DFT results

When rubidium iron gallium fluoride (RbFeGaF6) (P312) is calculated with LDA+U, the largest local magnetic moment (spin contribution) is 3.783 Bohr magnetons.
When manganese aluminum (MnAl) (Pm-3m) ((001) biaxial strain, ε = +0.8%) is calculated with HSE06 hybrid DFT (remark: doubtful), the volume per atom is 15.0 A^3/atom.
We ran SCAN0 on C10H6Al2F4N4 (C2/m) and found that its theoretical energy band gap is 5.80 eV.
We ran DFT (PBEsol) on vanadium silicide (VSi4) (Im-3m) and found that its lowest ω_opt(Γ) (< 0 if imaginary) is 126.1 cm⁻¹.
We ran DFT-LDA on scandium bismuth selenide (Sc4BiSe3) (Pmmm) (+1.2% uniaxial strain parallel to [010]) and found that its theoretical energy band gap is 0.00 eV.
We ran rVV10 on C50H56F4N4S2 (P-1) (remark: doubtful) and found that its hole effective mass (harmonic mean over directions) is 4.476 m0.
When In6AlGaAs8 (Amm2) is calculated with MACE-MPA-0 (machine-learned potential), the ΔH_f is -0.28 eV/atom.
We ran r2SCANh on Ge2SeTe (Pmn2_1) and found that its theoretical smallest valence-to-conduction band gap at the same k-point is 1.179 eV.
We ran r2SCAN meta-GGA on molybdenum (Mo) (+2.4% strain along [001], no Poisson relaxation) and found that its DOS within ~0.2 eV of E_F is 0.578 states/eV per atom, its average Fermi velocity is 8.152 10⁵ m/s and its uniaxial stress σ (positive in tension) is 11.08 GPa.
We ran HSE06+D3(BJ) on tantalum selenide (TaSe5) (Cmcm) ((100) biaxial strain, ε = +0.5%) and found that its DOS within ~0.4 eV of E_F is 0.249 states/eV per atom, its strain energy per atom is 0.283 meV/atom and its ⟨σ_∥⟩ (tension positive) is 0.371 GPa.
When the Mg-Ni-Ga compound MgNi2Ga (Fm-3m) is calculated with PET-OMat-S (machine-learned potential), the arithmetic mean of the Voigt and Reuss shear moduli is 35.60 GPa, the aggregate Young's modulus Y (VRH) is 97.39 GPa, the elastic tensor component C11 is 134.5 GPa, the elastic tensor component C12 is 117.3 GPa, the elastic tensor component C44 is 82.00 GPa and the ν_H is 0.368.
When niobium titanium molybdenum sulfide (NbTiMoS6) (P3m1) ((0001) biaxial strain, ε = -1%) is calculated with vdW-DF-C09 (remark: doubtful: the average over energy may be far from the value at the Fermi level itself, and can even change the other way), the DOS within ~0.2 eV of E_F is 0.435 states/eV per atom.
When the Fe-Co-Ni compound FeCo15Ni4 (P4/mmm) (under 5 GPa pressure) is calculated with r2SCAN meta-GGA, the volume per atom is 10.5 A^3/atom.
When iron nickel gallium germanide (Fe2Ni12GaGe) (I4/mmm) is calculated with PBEsol+DMFT, the maximum long-time d-shell magnetic moment in the paramagnetic phase is 2.544 Bohr magnetons and the max. instantaneous d moment is 2.771 Bohr magnetons.
When CsKTi2O12I2 (C2) ((001) biaxial strain, ε = +1.6%) is calculated with PET-MAD-S 1.6+D3(BJ) (machine-learned potential), the strain energy per atom is 1.834 meV/atom and the ⟨σ_∥⟩ (tension positive) is 1.127 GPa.
We ran r2SCAN meta-GGA on the Mn-Rh-Al compound MnRh2Al (P4/mmm) and found that its theoretical energy band gap is 0.00 eV.